| formula | symmetry | system | theory | calculated energy band gap [eV] |
|---|---|---|---|---|
| orthorhombic potassium ruthenium oxide KRuO3 | Cmcm, No. 63 | - | DFT-PBE | 0.0 |
| tetragonal cesium fluoride CsF3 | I-42d, No. 122 | non-spin-polarized | DFT-r2SCAN | 2.9 |